Simulation summary

CaO6I2 (No. 15) was studied in r2SCAN+rVV10, where its calculated lowest direct band-gap energy E_dir equals 3.804 eV.
MgSn5O6 (No. 99) (-2% isotropic strain within the (001) plane) was studied in r2SCAN meta-GGA, where its calculated lowest direct band-gap energy E_dir equals 1.562 eV.
CaWO4 (P2/c) was studied in r2SCAN0, where its calculated lowest direct band-gap energy E_dir equals 6.288 eV.
C6F15P (No. 148) was studied in DFT-LDA, where its calculated lowest direct band-gap energy E_dir equals 4.876 eV.
C7H9N (No. 43) (at a pressure of 2 GPa) was studied in DD-r2SCANH, where its calculated lowest direct band-gap energy E_dir equals 6.878 eV.
YTeF (P63/mmc) (+1.2% uniaxial strain along [11-20]) was studied in HSE06 hybrid DFT, where its calculated lowest direct band-gap energy E_dir equals 1.740 eV, its E_strain equals 0.769 meV atom⁻¹ and its σ (uniaxial, tension positive) equals 0.825 GPa.
RbLi3S2 (C2/m) (+2.25% biaxial strain in the (100) plane) was studied in SCAN, where its calculated lowest direct band-gap energy E_dir equals 3.598 eV.
Sr2Hf2ZrO8 (No. 12) was studied in DFT (PBEsol), where its calculated lowest direct band-gap energy E_dir equals 4.258 eV.